Q: What does r2SCAN give for a Nb9 Ta1(1 1 0) slab (space group P4/mmm, #123) (6.9-Å-thick slab)?
A: The mean distance to the nearest neighbour is 2.796 Å, the distance between the film's outermost nuclei is 4.610 Å and the shortest distance between two atoms is 2.752 Å.

Task: estimate the r2SCAN result for Al1 Ba2 Ga1 Mg2 (space group Imma, #74).
Answer: density of states within about 0.4 eV of the Fermi level 0.688 states/eV per atom and energy of mixing from BaMgGa and BaMgAl in the P4/nmm structure 1.321 meV/atom

Q: What does HSE06 give for a neutral Au-on-Pd antisite (4-fold site) in La2Pd3AuP4 (space group P-4m2) (40-atom cell)?
A: The density of states within about 0.4 eV of the Fermi level is 0.260 states/eV per atom.

Q: What does PET-OMAD-S (machine-learned potential) give for Pt1 Ta2 W1 (space group Ama2, #40)?
A: The volume is 16.4 Å³ per atom.